First-principles data

rSCAN gives the (010) surface of Sb4Se3Te3 [C2/m] (4.2 Å film) a conduction band minimum below the vacuum level of 3.70 eV.
DFT-PBE gives the (110) surface of TiGeSi [F222] (8.5 Å film) a specific surface energy of 1.83 J m-2.